- polar orthorhombic HfO2 [Pca21], nearest-neighbor N_O–Al_Hf pair, in its lowest form at each charge: DD-r2SCAN (remark: the supercell may bias an open shell's anisotropy; not checked against measurements) lowest eigenvalue of the elastic dipole tensor in charge state -1, with the Fermi level at the VBM (positive for lattice expansion) -5.4 eV, middle eigenvalue of the elastic dipole tensor, charge state -1, EF at the valence band maximum (positive for lattice expansion) -3.1 eV, largest principal elastic dipole component, q = -1, Fermi level referenced to and set at the VBM (positive sign for lattice dilation) 4.3 eV